DFT results

isotropic Eliashberg theory in r2SCAN gives Cd₃Li₈ (R3̄m) a superconducting temperature by isotropic Eliashberg theory of 1.6 K.